Computed values

Within optB88-vdW, HfNbInC (P3̄m1, No. 164) is found to have a density of electronic states g(E) within roughly 0.2 eV on either side of the Fermi level of 0.284 states/eV per atom.
Within HSE06, cubic Mg₂Si (+2.4% strain along the [001] axis, no transverse cell relaxation) is found to have a mean nearest-neighbour distance of 2.766 Å, a min. Mg–1NN distance of 2.766 Å and a maximum first-shell Mg–neighbour separation r_max of 2.766 Å.
Cs₂CaMgF₆ (Fm3̄m, No. 225) was studied in PBEsol, where its volume per atom equals 16 A^3/atom.
Within HSE06, TaV₂C₂ (Immm, No. 71) is found to have a volume per atom of 11 A^3/atom.
RbLuS₂ (P6₃/mmc, No. 194) (same cell size and shape as RbScS₂) was studied in DD-RSH-CAM+SOC, where its calculated smallest direct gap equals 4.592 eV.
Within LDA, Al2S2Se (Imm2) is found to have an E_form of -1.0 eV/atom.
Within PBEsol, Ba2SrNa (P4mm) is found to have an E_form of 0.0 eV/atom.
TiCo₂Pt (P4/mmm, No. 123) ((001) in-plane biaxial strain of -1.5%) was studied in r2SCAN (remark: doubtful), where its density of electronic states g(E) within roughly 0.2 eV on either side of the Fermi level equals 0.489 states/eV per atom, its average band velocity magnitude at EF equals 3.217 10⁵ m/s, its spin polarisation in the vicinity of the Fermi level equals -89.26 %, its maximum local spin moment equals 1.412 μ_B, its E(ε) − E(0) equals 6.730 meV atom⁻¹ and its direction-averaged in-plane stress σip (positive for tension) equals -5.719 GPa.
I₂Cl (P1, No. 1) was studied in PBEsol+D3(BJ), where its volume per atom equals 34 A^3/atom.
Within MACE-MPA-0 (machine-learned potential), V₂Cu₅Pd (C222, No. 21) (remark: not the ground state) is found to have a volume per atom of 13 A^3/atom.
Hf₂MoPd (P4/mmm, No. 123) was studied in PBEsol, where its E_form equals -0.5 eV/atom.
Ir₄NiSi₂ (R3̄m, No. 166) ((0001) in-plane biaxial strain of +4.5%) was studied in HSE06, where its density of electronic states g(E) within roughly 0.2 eV on either side of the Fermi level equals 0.481 states/eV per atom, its E(ε) − E(0) equals 78.49 meV atom⁻¹ and its direction-averaged in-plane stress σip (positive for tension) equals 19.44 GPa.
Within HSE06, LaSc₂In₃ (P4/mmm, No. 123) is found to have a density of electronic states g(E) within roughly 0.4 eV on either side of the Fermi level of 0.531 states/eV per atom.
Na₂PbSnCl₆ (R3, No. 146) (uniaxial strain ∥ [0001]: -2%) was studied in r²SCAN+D3(BJ), where its calculated VBM–CBM gap equals 3.8 eV.
Within PBEsol+DMFT, CrS (P6₃/mmc, No. 194) (remark: not the ground state) is found to have a calculated VBM–CBM gap of 0.0 eV.
BeMn₂O₃ (Imm2, No. 44) was studied in PBEsol+SOC (remark: not the ground state), where its maximum local spin moment equals 4.359 μ_B and its maximum on-site orbital magnetic moment (absolute value) equals 0.001 μ_B.